Within HSE, CaGeI4 [Cmmm] is found to have a computed bandgap of 2.91 eV. Zn8In2O11 (zinc indium oxide) [Immm, orthorhombic] was studied in DD-r2SCANH with spin-orbit coupling, where its computed bandgap equals 3.02 eV. Within r²SCAN, MoMnP (molybdenum manganese phosphide) [P-62m, hexagonal] is found to have a computed bandgap of 0.00 eV. Within HSE, RuP4O11 [P-1, triclinic] is found to have a computed bandgap of 3.67 eV. Within r²SCAN, Mg5Ta4O15 (magnesium tantalum oxide) [P1, triclinic] is found to have a computed bandgap of 4.24 eV. AcRuSi (actinium ruthenium silicide) [P4/nmm, tetragonal] was studied in r²SCAN, where its computed bandgap equals 0.00 eV. Within HSE, W3TeS5 [C2/m, monoclinic] is found to have a computed bandgap of 0.87 eV. Within HSE06 with spin-orbit coupling, Al2C (aluminum carbide) [P63/mmc, hexagonal] is found to have a computed bandgap of 0.38 eV.